First-principles data

1. RbGa7 in R-3m: r2SCAN average Bader volume per Rb atom 28.3 Å3, average Bader volume per Ga atom 21.6 Å3
2. Pd3Pt2Cu3 in Immm: r2SCAN average Bader volume per Pd atom 15.1 Å3, average Bader volume per Pt atom 16.4 Å3, average Bader volume per Cu atom 10.9 Å3
3. SnAs₂O₇ in P2₁/c, monoclinic: r2SCAN average Bader volume per Sn atom 9.6 Å3, average Bader volume per As atom 7.7 Å3, average Bader volume per O atom 16.1 Å3
4. PtH₂Cl₆ in C2/c, monoclinic: r²SCAN+rVV10 average Bader volume per Pt atom 14.3 Å3, average Bader volume per H atom 4.1 Å3, average Bader volume per Cl atom 28.8 Å3
5. RbUV2O8 in P-3m1: r²SCAN+U average Bader volume per Rb atom 27.5 Å3, average Bader volume per U atom 15.7 Å3, average Bader volume per V atom 7.9 Å3, average Bader volume per O atom 19.0 Å3
6. Zr₂TiC₂ in C2/m, monoclinic: r2SCAN average Bader volume per Zr atom 14.6 Å3, average Bader volume per Ti atom 13.8 Å3, average Bader volume per C atom 14.9 Å3
7. AgIn2GaSn in P4/nmm: r2SCAN average Bader volume per Ag atom 21.8 Å3, average Bader volume per In atom 23.6 Å3, average Bader volume per Ga atom 20.2 Å3, average Bader volume per Sn atom 26.8 Å3
8. Rb4PdP2S8 in P-1: r²SCAN+rVV10 average Bader volume per Rb atom 27.9 Å3, average Bader volume per Pd atom 19.8 Å3, average Bader volume per P atom 10.2 Å3, average Bader volume per S atom 32.2 Å3
9. Ni₃MnSe₆ in R3, rhombohedral: r2SCAN average Bader volume per Ni atom 10.9 Å3, average Bader volume per Mn atom 10.7 Å3, average Bader volume per Se atom 23.1 Å3
10. Y₃IrPd₂Al₃ in P6̄2m, hexagonal: r2SCAN average Bader volume per Y atom 15.5 Å3, average Bader volume per Ir atom 37.1 Å3, average Bader volume per Pd atom 29.1 Å3, average Bader volume per Al atom 11.8 Å3
11. AgHfO(PO₄) in C2/c, monoclinic: r2SCAN average Bader volume per Ag atom 19.7 Å3, average Bader volume per Hf atom 10.0 Å3, average Bader volume per P atom 2.8 Å3, average Bader volume per O atom 14.5 Å3
12. BaNdAgS₃ in Cmcm, orthorhombic: r²SCAN+rVV10 average Bader volume per Ag atom 19.3 Å3, average Bader volume per Ba atom 26.4 Å3, average Bader volume per Nd atom 18.6 Å3, average Bader volume per S atom 28.9 Å3
13. MgV₂O₆ in C2/c, monoclinic: r2SCAN average Bader volume per Mg atom 4.8 Å3, average Bader volume per V atom 7.4 Å3, average Bader volume per O atom 16.6 Å3
14. Ca₂InSn in P2₁/m, monoclinic: r2SCAN average Bader volume per Ca atom 16.5 Å3, average Bader volume per In atom 43.2 Å3, average Bader volume per Sn atom 47.0 Å3
15. Ta₃W₁₃ in Amm2, orthorhombic: r2SCAN average Bader volume per Ta atom 14.3 Å3, average Bader volume per W atom 16.6 Å3
16. BaSr₂F in Fd3̄m, cubic: r²SCAN+rVV10 average Bader volume per Ba atom 48.5 Å3, average Bader volume per Sr atom 58.5 Å3, average Bader volume per F atom 16.7 Å3